Computed values

When Ge₃Si₅ (P3m1) (ε_biax = -1.5% in the (0001) plane) is calculated with DFT-LDA, the strain energy Es is 6.397 meV atom⁻¹ and the average in-plane stress (σxx + σyy)/2 (tensile > 0) is -3.390 GPa. When HfNb3N4 (Pmm2) (+1.5% biaxial strain in the (010) plane, other dimensions held) is calculated with PET-MAD-S 1.6 (machine-learned potential), the strain energy Es is 9.223 meV atom⁻¹ and the average in-plane stress (σxx + σyy)/2 (tensile > 0) is 8.973 GPa. When CaMgNH (I4₁md) (ε_biax = -1.5% in the (100) plane) is calculated with PBE+D3(BJ), the strain energy Es is 3.251 meV atom⁻¹ and the average in-plane stress (σxx + σyy)/2 (tensile > 0) is -2.627 GPa. We ran MACE-MPA-0 (machine-learned potential) on intermetallic CoCuAl₂ (P4/mmm) (+1.5% strain applied along the [001] axis) and found that its strain energy Es is 0.761 meV atom⁻¹ and its stress along the uniaxial loading direction (positive for tension) is 1.273 GPa. We ran DFT (PBE) on NiAs-type molybdenum mononitride (-1% strain applied along the [11̄00] axis) and found that its strain energy Es is 1.555 meV atom⁻¹ and its stress along the uniaxial loading direction (positive for tension) is -4.770 GPa. We ran SevenNet-0 (machine-learned potential) on GeSe₂ (germanium(IV) selenide) (Fdd2) (ε_biax = +2.25% in the (001) plane, all other strains zero) (remark: doubtful: it relaxed to a cell whose proportions differ from the given one's by over 8%) and found that its strain energy Es is 2.319 meV atom⁻¹ and its average in-plane stress (σxx + σyy)/2 (tensile > 0) is 0.448 GPa. When Hf₂N₂O (C2/c) (ε_biax = -3% in the (001) plane) is calculated with DFT (PBEsol), the strain energy Es is 34.98 meV atom⁻¹ and the average in-plane stress (σxx + σyy)/2 (tensile > 0) is -15.42 GPa. We ran CHGNet 0.3.0 (machine-learned potential) on CoRu₃Si₄ (cobalt ruthenium silicide) (Pm) (under uniaxial strain of +1.5% in the [100] direction, other dimensions fixed) and found that its strain energy Es is 1.806 meV atom⁻¹ and its stress along the uniaxial loading direction (positive for tension) is 2.789 GPa. We ran DFT (PBEsol) on pseudocubic cadmium indium selenide (+4.5% shear deformation between [110] and [001]) and found that its strain energy Es is 3.862 meV atom⁻¹ and its shearing stress is 0.971 GPa. When Zr2S3Te (Pmn21) (-3% biaxial strain in the (010) plane) is calculated with rev-vdW-DF2, the strain energy Es is 21.23 meV atom⁻¹ and the average in-plane stress (σxx + σyy)/2 (tensile > 0) is -4.612 GPa. When Pb₂ZrTiO₆ (lead zirconate titanate 50/50) (P4mm) (ε_biax = +1.2% in the (001) plane) is calculated with CHGNet 0.3.0 (machine-learned potential) (remark: doubtful: it relaxed to a cell whose proportions differ from the given one's by over 8%), the strain energy Es is 1.884 meV atom⁻¹ and the average in-plane stress (σxx + σyy)/2 (tensile > 0) is 1.305 GPa. We ran MACE-MPA-0 (machine-learned potential) on TaNbAsP (Imm2) (ε_biax = -3% in the (001) plane) and found that its strain energy Es is 38.97 meV atom⁻¹ and its average in-plane stress (σxx + σyy)/2 (tensile > 0) is -12.82 GPa.